Simulation summary

formula	space group	case	expt.	functional	remark	result
ScZrZn2	-	(010) film, about 14 Å thick ({110} on the underlying cubic axes), with Li for the outermost Sc	-	HSE06	-	density of states within about 0.2 eV of the Fermi level 0.543 states/eV per atom
Hf$_{2}$Al	#194	-	-	r2SCAN-L	-	theoretical band gap 0.0 eV
SrYSb(001)	#139	film thickness 8.6 Å	-	r²SCAN	-	mean distance to the nearest neighbour 3.347 Å; distance between the film's outermost nuclei 5.962 Å; shortest distance between two atoms 3.267 Å
HfPd$_{2}$Ag	#123	tantalum on the hafnium site, 1/8 substitution	-	r2SCAN+SOC	-	density of states within about 0.4 eV of the Fermi level 0.384 states/eV per atom
Ta$_{5}$Nb$_{2}$MoC$_{8}$	#6	-	-	HISS	-	density of states within about 0.4 eV of the Fermi level 0.503 states/eV per atom
CuIn$_{2}$Se$_{3}$Cl	#1	neutral indium-site vacancy (site 2 of 2), vs. pure elements, 35 atoms/cell	-	PBEsol	-	formation energy 2.2 eV
Ca$_{2}$Zn$_{2}$As$_{3}$	#2	gold on the zinc site (site 1 of 2), 1/8 substitution	-	r²SCAN	-	theoretical widest gap near the Fermi level 0.472 eV; theoretical gap between filled and empty levels 0.000 eV
La$_{2}$YNi$_{2}$B$_{2}$N$_{3}$(100)	#139	film thickness 5.5 Å	-	HSE06	doubtful	density of states within about 0.2 eV of the Fermi level 0.323 states/eV per atom
HfZrS$_{2}$Te$_{2}$	-	neutral zirconium-site vacancy in a sheet, cell size N$_{atoms}$ = 36	-	r²SCAN	-	work function 5.7 eV
La$_{4}$IrPdTe$_{2}$	#10	-	-	HSEsol	-	density of states within about 0.4 eV of the Fermi level 0.521 states/eV per atom
Tl2ReBr6	C2/m	sheet, 1 layer	-	r2SCAN+rVV10	not the ground state	electron affinity 4.6 eV
MnGa$_{2}$SbO$_{8}$	#65	zinc on the gallium site, 1/4 substitution	-	r²SCAN	-	lattice constant a 6.338 Å; lattice constant b 6.503 Å; lattice constant c 5.987 Å; mean distance from the doped site to its 6 nearest neighbours 2.015 Å; change in volume per atom 0.871 %
Hf$_{2}$ZrSnS$_{8}$	#12	isolated sheet, 1 layer thick	-	HSE06+BSE	-	binding energy of the lowest direct exciton 0.720 eV; energy of the lowest bright exciton 1.521 eV
LaZnAl(010)	#62	film thickness 9.3 Å	-	PBEsol	-	density of states within about 0.2 eV of the Fermi level 0.630 states/eV per atom
Sc$_{4}$SiS$_{3}$	#139	selenium on the sulfur site (site 1 of 2), 1/12 substitution	-	r²SCAN	-	lattice constant a 5.291 Å; lattice constant c 10.63 Å; mean distance from the doped site to its 6 nearest neighbours 2.716 Å; change in volume per atom 0.929 %
Ca2Ir3Si	R-3m	neutral Si vacancy, 24-atom cell	-	r²SCAN	-	density of states within about 0.4 eV of the Fermi level 0.614 states/eV per atom
Sc$_{2}$AsSb(110)	#123	film thickness 8.4 Å	-	r²SCAN	-	density of states within about 0.2 eV of the Fermi level 0.130 states/eV per atom
Ga$_{3}$AlN$_{2}$As$_{2}$	#6	neutral interstitial lithium atom, cell size N$_{atoms}$ = 32	-	r²SCAN	-	density of states within about 0.4 eV of the Fermi level 0.098 states/eV per atom
Ta2Fe3Ga	P63/mmc	(10-10) surface, 8.3 Å film	-	PBEsol	-	theoretical band gap 0.0 eV
Ti$_{5}$Nb$_{3}$CN$_{7}$	#8	-	-	optB88-vdW	-	density of states within about 0.4 eV of the Fermi level 0.421 states/eV per atom
HfSTe	#11	-	-	rVV10	-	density of states within about 0.4 eV of the Fermi level 0.150 states/eV per atom
Cd$_{3}$ZnS$_{3}$Se	#38	gold on the cadmium site (next to 2 S and 2 Se), 1/12 substitution	-	SevenNet-l3i5+D3(BJ) (machine-learned potential)	-	substitution energy 1.7 eV
Ti$_{6}$WIr$_{5}$	#65	neutral iridium-site vacancy (site 2 of 3), vs. pure elements, 36 atoms/cell	-	HSE06	doubtful: it includes the strain energy of another functional's geometry	formation energy 2.4 eV
PtGaSi	#129	neutral gallium on the silicon site, vs. pure elements, 24 atoms/cell	-	MACE-MPA-0 (machine-learned potential)	-	formation energy -0.3 eV
bcc iron	-	-	ordered moment = 2.2 μB (bcc, for Fe, 0 K, neutron diffraction)	LDA	-	density of states within about 0.4 eV of the Fermi level 0.921 states/eV per atom; spin polarisation near the Fermi level 32.12 %; largest spin moment on one atom 2.215 μB
Sc$_{2}$ZnAl$_{2}$	#127	-	-	HSE06	-	density of states within about 0.4 eV of the Fermi level 0.370 states/eV per atom
Hf$_{3}$ZrSe$_{3}$Te$_{5}$	#156	-	-	rVV10	-	density of states within about 0.4 eV of the Fermi level 0.241 states/eV per atom
In6P4AsSb	C2	neutral P vacancy (site 4 of 4), 36-atom cell	-	HSE12s	-	theoretical gap between filled and empty levels 0.000 eV; largest spin moment on one atom 0.144 μB
Sr$_{3}$HfFe$_{2}$O$_{9}$	#164	-	-	SevenNet-0 (machine-learned potential)	-	bulk modulus 110 GPa
V$_{3}$Mo$_{4}$	#148	neutral molybdenum on the vanadium site, cell size N$_{atoms}$ = 28	-	HSE06	-	density of states within about 0.4 eV of the Fermi level 0.531 states/eV per atom
nickel metavanadate (NiV$_{2}$O$_{6}$)	#38	-	-	HSE06	-	theoretical band gap 3.2 eV
RuPdAs	F-43m	(110) surface, 6.1 Å film	-	LDA	-	theoretical band gap 0.0 eV